DFT results

DyTm2N3 (P-3m1) / r²SCAN shifted to the HSE06 gap / zero-frequency electronic refractive index: 2.97 / high-frequency dielectric constant ε_∞: 8.83 / refractive index at a wavelength of 589 nm: 3.01 / Δn (long-wavelength limit): 0.003 / birefringence at 589 nm: 0.002 / photon energy hν at the 1 per micron onset of direct absorption: 1.45 eV